La2CoRhSi4 (Amm2) | r2SCAN | Bader volume averaged over La sites 20.9 Å3 | Bader volume averaged over Co sites 14.1 Å3 | Bader volume averaged over Rh sites 19.7 Å3 | Bader volume averaged over Si sites 18.3 Å3
Cu4CrSe4 (I-42m) | r2SCAN | Bader volume averaged over Cu sites 14.5 Å3 | Bader volume averaged over Cr sites 11.4 Å3 | Bader volume averaged over Se sites 26.4 Å3
SrZnMnSe3 (Cmcm) | r2SCAN | Bader volume averaged over Sr sites 19.6 Å3 | Bader volume averaged over Zn sites 13.0 Å3 | Bader volume averaged over Mn sites 12.9 Å3 | Bader volume averaged over Se sites 32.3 Å3
Cs2UW3O12 (P2/m) | r2SCAN+U | Bader volume averaged over Cs sites 37.7 Å3 | Bader volume averaged over U sites 15.6 Å3 | Bader volume averaged over W sites 8.8 Å3 | Bader volume averaged over O sites 14.8 Å3